{"compound": "amorphous indium gallium zinc oxide with an atomic ratio of In:Ga:Zn = 3:1:1", "system": "Zn atom (bonded to 4 O; 2.23 Å from the defect) at an O vacancy holding one H (charge +1; as H on metal; the missing O was bonded to 3 In and 1 Zn; nearest metals In at 2.1 Å, In at 2.2 Å, Zn at 2.2 Å, In at 2.4 Å and Ga at 2.9 Å)", "method": "r²SCAN", "remark": "such values missed their lab check; a learned potential made the glass", "⁶⁷Zn NMR quadrupolar coupling parameter C_Q [MHz]": -25.2, "ηQ": 0.88}
{"compound": "non-crystalline Ga-Zn oxide of metal composition Ga:Zn = 1:1", "system": "Zn atom (bonded to 4 O; 2.66 Å from the defect) at interstitial H (charge -1; as a hydroxyl; nearest metals Ga at 2.3 Å, Zn at 2.4 Å, Zn at 2.6 Å, Zn at 2.7 Å and Zn at 2.9 Å)", "method": "r²SCAN", "remark": "such values missed their lab check; a learned potential made the glass; metals trap two of the electrons", "⁶⁷Zn NMR quadrupolar coupling parameter C_Q [MHz]": 31.0, "ηQ": 0.37}
{"compound": "non-crystalline Ga-Zn oxide of metal composition Ga:Zn = 1:5", "system": "Zn atom (bonded to 4 O; 3.98 Å from the defect) at interstitial H (charge -1; as H on metal; nearest metals Zn at 1.5 Å, Zn at 2.0 Å, Zn at 2.7 Å, Zn at 2.8 Å and Zn at 3.0 Å)", "method": "HSE06 on r2SCAN geometries", "remark": "such values missed their lab check; a learned potential made the glass; usually not the lowest form at this charge", "⁶⁷Zn NMR quadrupolar coupling parameter C_Q [MHz]": 24.2}
{"compound": "non-crystalline Ga-Zn oxide of metal composition Ga:Zn = 1:2", "system": "Zn atom (bonded to 4 O at 1.88 to 2.04 Å), defect-free, quenched sample 5", "method": "HSE06 on r2SCAN geometries", "remark": "such values missed their lab check; a learned potential made the glass", "⁶⁷Zn NMR quadrupolar coupling parameter C_Q [MHz]": -23.0}
{"compound": "amorphous In-Ga-Zn oxide (In:Ga:Zn = 1:1:4)", "system": "Zn atom (bonded to 5 O; 3.78 Å from the defect) at an O vacancy holding one H (charge -1; as H on metal; the missing O was bonded to 1 Ga and 2 Zn; nearest metals Ga at 1.6 Å, Zn at 1.7 Å, Zn at 2.3 Å, Zn at 3.1 Å and Zn at 3.2 Å)", "method": "LAK on r2SCAN geometries", "remark": "such values missed their lab check; a learned potential made the glass; metals trap two of the electrons, and in HSE06 such forms are almost never as stable as charge +1", "⁶⁷Zn NMR quadrupolar coupling parameter C_Q [MHz]": -15.6}
{"compound": "non-crystalline Ga-Zn oxide of metal composition Ga:Zn = 2:1", "system": "Zn atom (bonded to 4 O; 3.40 Å from the defect) at interstitial H (charge -1; as H on metal; nearest metals Ga at 1.6 Å, Ga at 2.0 Å, Ga at 2.5 Å, Ga at 3.1 Å and Zn at 3.4 Å)", "method": "HSE06 on r2SCAN geometries", "remark": "such values missed their lab check; a learned potential made the glass; usually not the lowest form at this charge; the sign means little, as η is near 1", "⁶⁷Zn NMR quadrupolar coupling parameter C_Q [MHz]": -22.8}
{"compound": "amorphous indium gallium zinc oxide with an atomic ratio of In:Ga:Zn = 1:3:6", "system": "Zn atom (bonded to 4 O; 3.86 Å from the defect) at interstitial H (charge -1; as H on metal; nearest metals Zn at 1.6 Å, Zn at 1.8 Å, Ga at 2.5 Å, Zn at 3.1 Å and Zn at 3.3 Å)", "method": "r²SCAN", "remark": "such values missed their lab check; a learned potential made the glass; usually not the lowest form at this charge", "⁶⁷Zn NMR quadrupolar coupling parameter C_Q [MHz]": -17.4, "ηQ": 0.68}
{"compound": "non-crystalline In-Zn oxide of metal composition In:Zn = 2:1", "system": "Zn atom (bonded to 4 O; 3.26 Å from the defect) at an O vacancy (charge +2; the missing O was bonded to 3 In; nearest metals In at 2.1 Å, In at 2.5 Å, In at 2.8 Å, Zn at 3.0 Å and Zn at 3.3 Å)", "method": "LAK on r2SCAN geometries", "remark": "such values missed their lab check; a learned potential made the glass; includes a lasting rearrangement of the glass", "⁶⁷Zn NMR quadrupolar coupling parameter C_Q [MHz]": -10.6}
{"compound": "non-crystalline In-Zn oxide of metal composition In:Zn = 1:2", "system": "Zn atom (bonded to 4 O; 3.90 Å from the defect) at interstitial H (charge +1; as a hydroxyl; nearest metals Zn at 2.4 Å, Zn at 2.5 Å, Zn at 2.6 Å, In at 2.7 Å and Zn at 3.0 Å)", "method": "HSE06 on r2SCAN geometries", "remark": "such values missed their lab check; a learned potential made the glass", "⁶⁷Zn NMR quadrupolar coupling parameter C_Q [MHz]": 16.5}
{"compound": "amorphous indium gallium zinc oxide with an atomic ratio of In:Ga:Zn = 2:1:3", "system": "Zn atom (bonded to 4 O; 3.15 Å from the defect) at an O vacancy holding one H (charge +1; as H on metal; the missing O was bonded to 3 In and 1 Zn; nearest metals In at 2.0 Å, In at 2.1 Å, Zn at 2.5 Å, In at 2.6 Å and Zn at 3.2 Å)", "method": "LAK on r2SCAN geometries", "remark": "such values missed their lab check; a learned potential made the glass", "⁶⁷Zn NMR quadrupolar coupling parameter C_Q [MHz]": -13.1}
{"compound": "amorphous In-Zn oxide (In:Zn = 1:5)", "system": "Zn atom (with a share of the trapped electrons; neighbours O at 2.00, 2.08 and 2.18 Å; nearest metal Zn at 2.53 Å; 1.83 Å from the defect) at an O vacancy holding one H (charge -1; as H on metal; the missing O was bonded to 4 Zn; nearest metals Zn at 1.7 Å, Zn at 1.8 Å, Zn at 1.9 Å, Zn at 2.1 Å and Zn at 3.2 Å)", "method": "HSE06 on r2SCAN geometries", "remark": "such values missed their lab check; a learned potential made the glass; it may ionize in a larger cell; metals trap two of the electrons, and in HSE06 such forms are almost never as stable as charge +1; the sign means little, as η is near 1", "⁶⁷Zn NMR quadrupolar coupling parameter C_Q [MHz]": -16.0, "ηQ": 0.90}
{"compound": "amorphous indium gallium zinc oxide with an atomic ratio of In:Ga:Zn = 2:1:2", "system": "Zn atom (bonded to 4 O; 3.33 Å from the defect) at an O vacancy with one H 2.2 Å away (charge -1; as H on metal; the missing O was bonded to 2 In and 1 Zn; the metals nearest to the vacant site are Zn at 1.7 Å, In at 2.0 Å, In at 2.4 Å, Zn at 2.9 Å and Ga at 3.5 Å)", "method": "LAK on r2SCAN geometries", "remark": "such values missed their lab check; a learned potential made the glass; metals trap two of the electrons, and in HSE06 such forms are almost never as stable as charge +1", "⁶⁷Zn NMR quadrupolar coupling parameter C_Q [MHz]": -13.6}
{"compound": "amorphous indium gallium zinc oxide with an atomic ratio of In:Ga:Zn = 3:2:1", "system": "Zn atom (bonded to 5 O; 3.06 Å from the defect) at an O vacancy with one H 2.9 Å away (charge -1; as H on metal; the missing O was bonded to 1 In, 1 Ga and 2 Zn; the metals nearest to the vacant site are Ga at 1.7 Å, In at 1.9 Å, Zn at 2.2 Å, Zn at 2.3 Å and In at 3.6 Å)", "method": "r²SCAN", "remark": "such values missed their lab check; a learned potential made the glass; it may ionize in a larger cell; metals trap two of the electrons, and in HSE06 such forms are almost never as stable as charge +1", "⁶⁷Zn NMR quadrupolar coupling parameter C_Q [MHz]": -11.3, "ηQ": 0.68}
{"compound": "amorphous Ga-Zn oxide (Ga:Zn = 5:1)", "system": "Zn atom (bonded to 5 O; 3.14 Å from the defect) at an O vacancy (charge +2; the missing O was bonded to 3 Ga; nearest metals Ga at 2.2 Å, Ga at 2.5 Å, Ga at 2.6 Å, Ga at 3.1 Å and Zn at 3.1 Å)", "method": "HSE06 on r2SCAN geometries", "remark": "such values missed their lab check; a learned potential made the glass", "⁶⁷Zn NMR quadrupolar coupling parameter C_Q [MHz]": 9.4}
{"compound": "amorphous In-Zn oxide (In:Zn = 1:3)", "system": "Zn atom (bonded to 4 O; 3.48 Å from the defect) at interstitial H (charge -1; as H on metal; nearest metals Zn at 1.6 Å, Zn at 1.7 Å, Zn at 2.7 Å, In at 2.9 Å and Zn at 3.2 Å)", "method": "LAK on r2SCAN geometries", "remark": "such values missed their lab check; a learned potential made the glass; usually not the lowest form at this charge; includes a lasting rearrangement of the glass", "⁶⁷Zn NMR quadrupolar coupling parameter C_Q [MHz]": 22.3}
{"compound": "amorphous indium gallium zinc oxide with an atomic ratio of In:Ga:Zn = 1:2:1", "system": "Zn atom (bonded to 3 O; to 4 O without the defect; 2.65 Å from the defect) at an O vacancy (charge +2; the missing O was bonded to 1 In, 1 Ga and 2 Zn; nearest metals Ga at 2.5 Å, In at 2.6 Å, Zn at 2.6 Å, Zn at 3.4 Å and Ga at 3.5 Å)", "method": "HSE06 on r2SCAN geometries", "remark": "such values missed their lab check; a learned potential made the glass", "⁶⁷Zn NMR quadrupolar coupling parameter C_Q [MHz]": 52.1}